{"compound": "ZrNb3C2N2", "space_group": "Pmmm, no. 47", "method": "DFT-LDA", "remark": "doubtful: it includes the strain energy of another functional's geometry", "heat of formation [eV atom⁻¹]": -1.20}
{"compound": "ordered Rb0.5Na0.5MgSb", "space_group": "P4mm, no. 99", "method": "SG4", "bulk modulus B [GPa]": 19}